DFT results

crystal, symmetry, system, theory, result
Si2TeS, P1, temperature: 300, r2SCAN+rVV10, "r2SCAN Boltzmann-transport lattice thermal conductivity κ_l along the best-conducting direction at 300 K 4.75 W/(m K); isotopically pure average lattice thermal conductivity at 300 K (r2SCAN, BTE) 3.41 W/(m K); τ_4ph⁻¹/τ_tot⁻¹ for heat-carrying modes (r2SCAN-BTE, T = 300 K) 14.3 %; phonon mean free path at 50% cumulative lattice thermal conductivity at 300 K (BTE, r2SCAN) 20.6 nm; κ_ph,a (300 K, r2SCAN BTE) 4.74 W/(m K); κ_lat,b (300 K, BTE, r2SCAN) 4.59 W/(m K)"
half-Heusler LiInSi, -, carriers: holes, "PBEsol, with the gap widened to HSE06's", ε_∞ (scissor-corrected to the HSE06 gap) 19.5; static dielectric constant ε_0 with a scissor correction to the HSE06 gap 25.4